Calculated properties

According to optPBE-vdW, a Sc2Ge2Te5(0 1 0) slab in #8 (slab thickness = 11.7 Å) has a theoretical smallest direct gap of 1.174 eV.
At the r²SCAN+D3(BJ)-ATM level, neutral V_{O} (site 6 of 8) in NbTi3O8 in #8 (36 atoms per supercell, pure elements as reference) shows a defect formation energy of 5.81 eV.
According to SevenNet-0 (machine-learned potential), the (11-20) surface of MgAcReO6 in P312 (7.9 Å film) has a surface energy of 0.69 J/m2.
According to DFT-r2SCAN, an Ag2HgSiSe4(1 0 0) slab in #121 (slab thickness = 14.6 Å) has an electron affinity of 5.32 eV.
According to EAM (force field), a MgZrPtAg(1 1 0) slab in #216 (slab thickness = 4.6 Å) has a surface energy of 1.27 J/m2.
According to DFT-r2SCAN, Ru_{Co} (next to 6 Co, 1 Mg and 7 Ti) in MgTi3Co4 in #166 (substitution level 1/16) (remark: doubtful) has a substitution energy of -0.56 eV.
According to vdW-DF2, a La5Ag3(1 1 0) slab in #123 (slab thickness = 5.3 Å) has a density of states within about 0.2 eV of the Fermi level of 1.475 states/eV per atom.
According to DFT-HSE06, HfTaW2Si2 in Fmm2 has a density of states within about 0.4 eV of the Fermi level of 0.517 states/eV per atom.
At the DFT-r2SCAN level, WIrCo2 in #63 shows an energy of formation of -0.11 eV/atom.
According to r²SCAN+SOC, P_{C} in Ti6GaC in #148 (substitution level 1/4) has a substitution energy of 1.05 eV.
At the SOGGA level, Cd_{Zn} (8-fold site) in Pd4Zn2SnGe in #123 (substitution level 1/8) shows a density of states within about 0.4 eV of the Fermi level of 0.391 states/eV per atom.
According to DFT (LDA), HgPbSn4TeSSe4 in #65 has a density of states within about 0.4 eV of the Fermi level of 0.259 states/eV per atom.
According to AM05, Lu_{Mg} in Mg2GeO4 in #227 (substitution level 1/8) has a substitution energy of 0.00 eV.
At the DFT-PBEsol level, a neutral Ag-on-Sc antisite in ScAg2Sb in P4/mmm (32-atom cell, from the pure elements) shows a defect formation energy of 2.58 eV.
According to DFT-HSE06, TiFeCoGa in F-43m (remark: doubtful: it includes the strain energy of another functional's geometry) has an energy of formation of -0.22 eV/atom.
At the r²SCAN+SOC level, Cd substituting for Ga in AuCu2GaTe4 in I-42m (1 in 4) shows a density of states within about 0.4 eV of the Fermi level of 0.540 states/eV per atom.